{"compound": "non-crystalline In–Ga–Zn oxide with [In]:[Ga]:[Zn] = 1:2:1", "system": "O atom (of those within 4 Å) whose 1s level changes most at an O vacancy (charge +2)", "method": "r2SCAN ΔSCF", "remark": "not checked against measurements; a learned potential made the glass; without the cell's charged background, about 0.2 eV higher per unit of positive charge; some sites aren't minima in HSE06; some sites include a lasting rearrangement of the glass", "O 1s core-level binding energy shift relative to the O average in the defect-free film, averaged over the 3 sites bonded to 2 In and 1 Ga [eV]": -0.21, "O 1s core-level binding energy shift relative to the O average in the defect-free film, averaged over the 3 sites bonded to 1 In and 2 Ga [eV]": 0.40, "ΔE_B(O 1s) relative to the O average in the defect-free film (mean of the 4 sites coordinated to 1 In, 2 Ga and 1 Zn) [eV]": 0.87}
{"compound": "Al2O3 on SiO2 (both amorphous)", "system": "O atom (bonded to 1 Si at 1.70 Å and 2 Al at 1.85 to 1.94 Å; 4.7 Å from the defect's centre; 0.8 Å into the amorphous Al2O3 from the interface) at an O vacancy (charge +2; 2.6 Å into the amorphous Al2O3 from the interface) in a stack", "method": "HSE06 ΔSCF", "remark": "atoms' shifts narrowly missed their lab check; one small model of the interface", "O 1s core-level shift with respect to the mean binding energy in the interior of a-Al2O3 without the defect [eV]": 2.39}
{"compound": "AlN(10-10) (clean surface)", "system": "O atom (in C12H10Co2O6; bonded to C; 2.8 Å above the adsorbate-free surface's top heavy atom) of reacted dicobalt hexacarbonyl tert-butylacetylene (rearranged), areal coverage of 0.59 per square nanometer", "method": "PBEsol ΔSCF on r2SCAN+rVV10 geometries", "remark": "not checked against measurements; other products may be lower; less sure, as electrons probably drifted into a level that the hole pulls down", "core-level O 1s binding-energy shift (relative to O bonded to C in gaseous CCTBA) [eV]": -1.33}
{"compound": "amorphous GaZnO_x (Ga/Zn = 2/1)", "system": "O atom (neighbours Ga at 1.85 Å (which has 4 O), Ga at 1.86 Å (4 O), Zn at 1.99 Å (4 O)), melt-quench model no. 8, without defects", "method": "HSE06 ΔSCF on r2SCAN geometries", "remark": "not checked against measurements; a learned potential made the glass", "O 1s binding energy relative to the average for oxygen in the defect-free film [eV]": 0.10}